* HfNb<sub>5</sub> (Cmmm), constrained to the TaNb<sub>5</sub> lattice: HSE06 density of states within about 0.2 eV of the Fermi energy 1.179 states/eV per atom
* Y5SbBi4 (Immm): SCAN density of states within about 0.2 eV of the Fermi energy 0.134 states/eV per atom
* Zr<sub>4</sub>Au (I4/mmm): PBEsol density of states within about 0.2 eV of the Fermi energy 0.841 states/eV per atom, G<sub>H</sub> 41.92 GPa, E<sub>VRH</sub> 112.0 GPa, single-crystal elastic constant C11 175.9 GPa, single-crystal elastic constant C12 61.32 GPa, single-crystal elastic constant C13 101.7 GPa
* Ag2InSnSb2 (R3m), -1.5% uniaxial strain along [0001]: PBEsol density of states within about 0.2 eV of the Fermi energy 0.404 states/eV per atom, E(ε) − E(0) 0.089 meV atom⁻¹, uniaxial tensile stress (negative in compression) -0.172 GPa
* Fe2CoPt3 (P2/m): r2SCAN density of states within about 0.2 eV of the Fermi energy 0.605 states/eV per atom, spin polarisation in the vicinity of the Fermi level -57.30 %, maximum site-projected spin moment 3.336 μB
* Au<sub>2</sub>NiIn (I4/mmm): rMS-RPBEl density of states within about 0.2 eV of the Fermi energy 0.476 states/eV per atom, average band velocity magnitude at E<sub>F</sub> 7.831 10⁵ m/s
* FeInAl2 (I4/mmm): r2SCAN density of states within about 0.2 eV of the Fermi energy 0.288 states/eV per atom, average band velocity magnitude at E<sub>F</sub> 8.953 10⁵ m/s, spin polarisation in the vicinity of the Fermi level 16.84 %, maximum site-projected spin moment 2.802 μB
* ordered InSb<sub>0.75</sub>As<sub>0.25</sub> (P3m1): MS0 density of states within about 0.2 eV of the Fermi energy 0.033 states/eV per atom
* NbCuNi6 (Cmmm), at 4 GPa: BEEF-vdW density of states within about 0.2 eV of the Fermi energy 1.080 states/eV per atom
* Nb<sub>8</sub>Au (I4/mmm): LDA density of states within about 0.2 eV of the Fermi energy 0.841 states/eV per atom
* WAg2Cu (I4/mmm): LDA density of states within about 0.2 eV of the Fermi energy 0.785 states/eV per atom, average band velocity magnitude at E<sub>F</sub> 2.856 10⁵ m/s
* Ti<sub>4</sub>WZn<sub>3</sub> (P4/mmm): r2SCAN density of states within about 0.2 eV of the Fermi energy 0.663 states/eV per atom